First-principles data

TASK on r2SCAN geometries run on InP (F-43m) with Ge on 6.25% of the P sites (1.2×10²¹ cm⁻³), periodic array of neutral dopants, at the undoped r2SCAN+rVV10 lattice, no spin-orbit coupling (remark: not checked against measurements) finished: penetration of the Fermi level into the valence band of the impurity-free host with as many holes in a uniform negative background = 0.283 eV
LAK on r2SCAN geometries run on SiC (polytype 4H, P63mc) with 3.8×10²⁰ cm⁻³ of B impurities at 0.781% occupancy of the Si sublattice, neutral dopants periodically arranged on hexagonal sites (4 C neighbors, symmetry 3m), undoped lattice constants from r2SCAN, SOC omitted (remark: not checked against measurements; another form is close in energy, and other methods may prefer it) finished: Fermi level position below the valence band maximum = 0.078 eV, EC − EF = 3.028 eV
LAK on r2SCAN+rVV10 geometries run on 2H-stacked WSe2 (P63/mmc) in which phosphorus substitutes for 1.56% of the selenium atoms (impurity density 5.0×10²⁰ cm⁻³), bulk layered host at its undoped r2SCAN+rVV10 lattice constants, regularly spaced neutral dopants, without spin-orbit effects (remark: not checked against measurements; the sampled k-points may miss some valleys) finished: penetration of the Fermi level into the valence band of the impurity-free host with as many holes in a uniform negative background = 0.265 eV
r2SCAN run on B-doped Si3Ge (P-4m2, 6.25% of Ge sites substituted, 7.5×10²⁰ cm⁻³), non-SOC calculation, ordered alloy host at its undoped r2SCAN lattice constants, periodic neutral impurity array (remark: not checked against measurements) finished: penetration of the Fermi level into the valence band of the impurity-free host with as many holes in a uniform negative background = 0.284 eV
LAK on r2SCAN+rVV10 geometries run on 2H-stacked WSe2 (P63/mmc) in which niobium substitutes for 2% of the tungsten atoms (impurity density 3.2×10²⁰ cm⁻³), bulk layered host at its undoped r2SCAN+rVV10 lattice constants, regularly spaced neutral dopants, without spin-orbit effects (remark: not checked against measurements; the sampled k-points may miss some valleys) finished: penetration of the Fermi level into the valence band of the impurity-free host with as many holes in a uniform negative background = 0.207 eV
TASK on r2SCAN geometries run on F-43m InAs host with silicon incorporated at 3.7% of the arsenic lattice positions (6.6×10²⁰ cm⁻³), periodically arranged neutral impurities, cell dimensions from r2SCAN+rVV10 for the undoped crystal, no spin-orbit interaction (remark: not checked against measurements) finished: penetration of the Fermi level into the valence band of the impurity-free host with as many holes in a uniform negative background = 0.209 eV
r2SCAN run on F-43m InP host with silicon incorporated at 1.56% of the phosphorus lattice positions (3.1×10²⁰ cm⁻³), periodically arranged neutral impurities, cell dimensions from r2SCAN+rVV10 for the undoped crystal, no spin-orbit interaction (remark: not checked against measurements) finished: EF depth below EV (undoped host in the RBA, same hole density p) = 0.112 eV, DOS(EF) of the pristine host under equivalent rigid-band hole doping = 4.2e+21 per eV per cm³
HSE06 on r2SCAN geometries run on Fd-3m Si_(1−x)B_x with x = 0.781% (3.9×10²⁰ substitutional B atoms per cm³), periodic dopants in the neutral charge state, lattice vectors of the r2SCAN-relaxed undoped host, spin-orbit effects omitted (remark: not checked against measurements) finished: EF depth below EV (undoped host in the RBA, same hole density p) = 0.162 eV, DOS(EF) of the pristine host under equivalent rigid-band hole doping = 3.7e+21 per eV per cm³
r2SCAN run on F-43m GaAs host with carbon incorporated at 3.7% of the arsenic lattice positions (8.1×10²⁰ cm⁻³), periodic dopants in the neutral charge state, lattice vectors of the r2SCAN-relaxed undoped host, spin-orbit effects omitted (remark: not checked against measurements) finished: penetration of the Fermi level into the valence band of the impurity-free host with as many holes in a uniform negative background = 0.251 eV
TASK on r2SCAN geometries run on In-doped Si3Ge (P-4m2, 1.04% of Si sites substituted, 3.8×10²⁰ cm⁻³), ordered alloy, periodic array of neutral dopants, site beside 2 Si and 2 Ge, at the undoped r2SCAN lattice, site symmetry mm2, no spin-orbit coupling (remark: not checked against measurements; another form is close in energy, and other methods may prefer it) finished: EF depth below EV (undoped host in the RBA, same hole density p) = 0.209 eV, DOS(EF) of the pristine host under equivalent rigid-band hole doping = 3e+21 per eV per cm³
HSE06 on r2SCAN geometries run on F-43m InAs host with cadmium incorporated at 3.7% of the indium lattice positions (6.6×10²⁰ cm⁻³), periodically arranged neutral impurities, cell dimensions from r2SCAN+rVV10 for the undoped crystal, no spin-orbit interaction (remark: not checked against measurements) finished: penetration of the Fermi level into the valence band of the impurity-free host with as many holes in a uniform negative background = 0.218 eV
TASK on r2SCAN geometries run on Fd-3m Ge_(1−x)In_x with x = 1.56% (6.8×10²⁰ substitutional In atoms per cm³), neutral dopants on a regular lattice, r2SCAN cell of the dopant-free crystal, SOC off, L valley used for the CBM (remark: not checked against measurements) finished: penetration of the Fermi level into the valence band of the impurity-free host with as many holes in a uniform negative background = 0.360 eV
HSE06 on r2SCAN geometries run on P6₃mc phase of GaN with 2.08% of its gallium atoms replaced by magnesium (9.2×10²⁰ cm⁻³), periodic dopants in the neutral charge state, lattice vectors of the r2SCAN-relaxed undoped host, spin-orbit effects omitted (remark: not checked against measurements) finished: Fermi level position below the valence band maximum = 0.136 eV, EC − EF = 3.311 eV
LAK on r2SCAN geometries run on F-43m InAs host with zinc incorporated at 3.7% of the indium lattice positions (6.6×10²⁰ cm⁻³), periodically arranged neutral impurities, cell dimensions from r2SCAN+rVV10 for the undoped crystal, no spin-orbit interaction (remark: not checked against measurements) finished: Fermi level position below the valence band maximum = 0.192 eV, EC − EF = 0.776 eV
r2SCAN run on Fd-3m Si_(1−x)B_x with x = 1.56% (7.7×10²⁰ substitutional B atoms per cm³), periodic dopants in the neutral charge state, lattice vectors of the r2SCAN-relaxed undoped host, spin-orbit effects omitted (remark: not checked against measurements) finished: EF depth below EV (undoped host in the RBA, same hole density p) = 0.257 eV, DOS(EF) of the pristine host under equivalent rigid-band hole doping = 4.7e+21 per eV per cm³
r2SCAN on r2SCAN+rVV10 geometries run on 2H-stacked WS2 (P63/mmc) in which vanadium substitutes for 4.17% of the tungsten atoms (impurity density 7.7×10²⁰ cm⁻³), bulk layered host at its undoped r2SCAN+rVV10 lattice constants, regularly spaced neutral dopants, without spin-orbit effects (remark: not checked against measurements) finished: Fermi level position below the valence band maximum = 0.390 eV, EC − EF = 1.485 eV
TASK on r2SCAN geometries run on F-43m SiGe host with indium incorporated at 3.7% of the silicon lattice positions (8.7×10²⁰ cm⁻³), non-SOC calculation, ordered alloy host at its undoped r2SCAN lattice constants, periodic neutral impurity array (remark: not checked against measurements) finished: EF depth below EV (undoped host in the RBA, same hole density p) = 0.364 eV, DOS(EF) of the pristine host under equivalent rigid-band hole doping = 3.9e+21 per eV per cm³
LAK on r2SCAN geometries run on GaAs (F-43m) with Ge on 3.12% of the As sites (6.9×10²⁰ cm⁻³), periodic array of neutral dopants, at the undoped r2SCAN lattice, no spin-orbit coupling (remark: not checked against measurements) finished: EF depth below EV (undoped host in the RBA, same hole density p) = 0.222 eV, DOS(EF) of the pristine host under equivalent rigid-band hole doping = 4.9e+21 per eV per cm³
LAK on r2SCAN geometries run on P63mc 4H-SiC with 2.78% Ga occupancy of the Si sublattice (1.3×10²¹ cm⁻³), neutral dopants periodically arranged on hexagonal sites (4 C neighbors, symmetry 3m), undoped lattice constants from r2SCAN, SOC omitted (remark: not checked against measurements; another form is close in energy, and other methods may prefer it) finished: penetration of the Fermi level into the valence band of the impurity-free host with as many holes in a uniform negative background = 0.199 eV
TASK on r2SCAN geometries run on 4H-SiC (P63mc) with B on 2.78% of the Si sites (1.3×10²¹ cm⁻³), periodic array of neutral dopants, site beside 4 C (hexagonal), at the undoped r2SCAN lattice, site symmetry 3m, no spin-orbit coupling (remark: not checked against measurements; another form is close in energy, and other methods may prefer it) finished: Fermi level position below the valence band maximum = 0.197 eV, EC − EF = 3.097 eV
r2SCAN on r2SCAN+rVV10 geometries run on 2H-MoSe2 (P63/mmc) with Ta on 2% of the Mo sites (3.2×10²⁰ cm⁻³), bulk layered crystal, periodic array of neutral dopants, at the undoped r2SCAN+rVV10 lattice, no spin-orbit coupling (remark: not checked against measurements) finished: penetration of the Fermi level into the valence band of the impurity-free host with as many holes in a uniform negative background = 0.179 eV
HSE06 on r2SCAN+rVV10 geometries run on 2H-stacked WS2 (P63/mmc) in which phosphorus substitutes for 2.08% of the sulfur atoms (impurity density 7.7×10²⁰ cm⁻³), bulk layered host at its undoped r2SCAN+rVV10 lattice constants, regularly spaced neutral dopants, without spin-orbit effects (remark: not checked against measurements) finished: EF depth below EV (undoped host in the RBA, same hole density p) = 0.454 eV, DOS(EF) of the pristine host under equivalent rigid-band hole doping = 2.9e+21 per eV per cm³
r2SCAN run on F-43m InP host with magnesium incorporated at 3.7% of the indium lattice positions (7.3×10²⁰ cm⁻³), periodically arranged neutral impurities, cell dimensions from r2SCAN+rVV10 for the undoped crystal, no spin-orbit interaction (remark: not checked against measurements) finished: Fermi level position below the valence band maximum = 0.185 eV, EC − EF = 1.308 eV
HSE06 on r2SCAN geometries run on F-43m SiGe host with aluminum incorporated at 3.7% of the germanium lattice positions (8.7×10²⁰ cm⁻³), non-SOC calculation, ordered alloy host at its undoped r2SCAN lattice constants, periodic neutral impurity array (remark: not checked against measurements) finished: penetration of the Fermi level into the valence band of the impurity-free host with as many holes in a uniform negative background = 0.334 eV
r2SCAN run on Fd-3m Si_(1−x)Ga_x with x = 1.56% (7.7×10²⁰ substitutional Ga atoms per cm³), periodic dopants in the neutral charge state, lattice vectors of the r2SCAN-relaxed undoped host, spin-orbit effects omitted (remark: not checked against measurements) finished: EF depth below EV (undoped host in the RBA, same hole density p) = 0.257 eV, DOS(EF) of the pristine host under equivalent rigid-band hole doping = 4.7e+21 per eV per cm³
r2SCAN run on GaN:Be (P63mc, [Be] = 2.7×10²¹ cm⁻³, 6.25% of Ga sites), periodic dopants in the neutral charge state, lattice vectors of the r2SCAN-relaxed undoped host, spin-orbit effects omitted (remark: not checked against measurements) finished: EF depth below EV (undoped host in the RBA, same hole density p) = 0.269 eV, DOS(EF) of the pristine host under equivalent rigid-band hole doping = 1.6e+22 per eV per cm³
TASK on r2SCAN geometries run on 3C-SiC:In (F-43m, [In] = 3.0×10²¹ cm⁻³, 6.25% of Si sites), periodic dopants in the neutral charge state, lattice vectors of the r2SCAN-relaxed undoped host, spin-orbit effects omitted (remark: not checked against measurements) finished: EF depth below EV (undoped host in the RBA, same hole density p) = 0.274 eV, DOS(EF) of the pristine host under equivalent rigid-band hole doping = 1.5e+22 per eV per cm³
LAK on r2SCAN geometries run on F-43m GaAs host with zinc incorporated at 3.12% of the gallium lattice positions (6.9×10²⁰ cm⁻³), periodic dopants in the neutral charge state, lattice vectors of the r2SCAN-relaxed undoped host, spin-orbit effects omitted (remark: not checked against measurements) finished: penetration of the Fermi level into the valence band of the impurity-free host with as many holes in a uniform negative background = 0.221 eV
TASK on r2SCAN geometries run on 4H-SiC (P63mc) with Al on 1.56% of the Si sites (7.6×10²⁰ cm⁻³), periodic array of neutral dopants, site beside 4 C (hexagonal), at the undoped r2SCAN lattice, site symmetry 3m, no spin-orbit coupling (remark: not checked against measurements; another form is close in energy, and other methods may prefer it) finished: Fermi level position below the valence band maximum = 0.124 eV, EC − EF = 3.056 eV
LAK on r2SCAN geometries run on heavily aluminum-doped germanium (Fd-3m, 3.12% of sites substituted, 1.4×10²¹ cm⁻³), neutral dopants on a regular lattice, r2SCAN cell of the dopant-free crystal, SOC off, L valley used for the CBM (remark: not checked against measurements) finished: Fermi level position below the valence band maximum = 0.464 eV, EC − EF = 1.210 eV
r2SCAN run on P63mc 4H-SiC with 2.08% Al occupancy of the Si sublattice (1.0×10²¹ cm⁻³), neutral dopants periodically arranged on hexagonal sites (4 C neighbors, symmetry 3m), undoped lattice constants from r2SCAN, SOC omitted (remark: not checked against measurements; another form is close in energy, and other methods may prefer it) finished: penetration of the Fermi level into the valence band of the impurity-free host with as many holes in a uniform negative background = 0.162 eV
r2SCAN on r2SCAN+rVV10 geometries run on 2H polytype of MoSe2 (P63/mmc) with vanadium replacing 12.5% of the molybdenum (2.0×10²¹ dopant atoms per cm³), bulk layered host at its undoped r2SCAN+rVV10 lattice constants, regularly spaced neutral dopants, without spin-orbit effects (remark: not checked against measurements; the sampled k-points may miss some valleys) finished: penetration of the Fermi level into the valence band of the impurity-free host with as many holes in a uniform negative background = 0.464 eV